First-principles data

Q: What does DFT (PBEsol) give for R-Nb2O5 (#12)?
A: The D_calc is 4.548 g/cc, the average nearest-neighbor distance is 1.861 angstrom, the a-axis length is 12.87 angstrom, the b lattice parameter is 3.818 angstrom, the lattice constant c is 3.949 angstrom and the angle between the a and c axes of the conventional cell is 90.65 deg.
Measurements on Nb2O5 (phase not stated) find a density of 4.47 g/cm³.